DFT results

| Compound | Symmetry | System | Theory | Density of states within about 0.4 eV of the Fermi level [states/eV per atom] |
|---|---|---|---|---|
| S4TaW | P-3m1 | neutral S-on-W antisite, 48-atom cell | PBE+D3(BJ) | 0.413 |
| Ag6SbSn | Pmm2 | - | GGA-PBE | 0.272 |